DFT results

PBEsol gives trigonal AlBN2 in P3m1 (-1.2% (0001) biaxial strain) a relative change in the (0001) interplanar spacing of 0.423 %.

PET-OMAD-S (machine-learned potential) gives hexagonal ordered NiP0.5As0.5 in P-6m2 (+2% (0001) biaxial strain) a lowest zone-center optical phonon frequency (negative if imaginary) of 112.9 cm⁻¹.

SevenNet-l3i5 (machine-learned potential) predicts that trigonal ScCu2InO4 in P-3m1 has a B_0 of 126 GPa.

BLYP gives a sheet of ordered InSe0.5S0.5 (+2.4% in-plane biaxial strain) a strain energy of 7.139 meV/atom and an avg. in-plane σ_2D (tension > 0) of 1.298 N/m.

r²SCAN predicts that orthorhombic WRe in Cmmm (-1% (100) biaxial strain) has an atomic volume of 15.2 Å3/atom.

Experimentally, unstrained La2Ti2O7 (monoclinic perovskite, P21) has a band gap of 3.8 eV. PBE gives pyrochlore La2Ti2O7 in Fd-3m (+1% biaxial strain in the (001) plane) a theoretical energy gap of 2.76 eV.

PBEsol+U predicts that rhombohedral Ca2Zn3Se2Te3 in R3m has a conduction-band effective mass of 0.14 m0.

HSE06 predicts that a sheet of boron phosphide has an IP of 5.40 eV.